Calculated properties

| Compound | Case | Method | Remark | net adsorbate charge (Bader partitioning of the electron density) [e] | Adsorption-induced work function shift Δφ [eV] | Highest harmonic wavenumber of the adsorbate [1/cm] |
|---|---|---|---|---|---|---|
| iridium adatom on Ir(211) with preadsorbed oxygen at an areal density of 11.0 O atoms/nm² | lateral cell area: 1.09 nm² | rev-vdW-DF2 | the layer rearranges into a higher form than its reference, and a lower one may exist; an adsorbed state may be short-lived; the search may have missed a lower arrangement of the layer | 0.79 | 0.52 | 216 |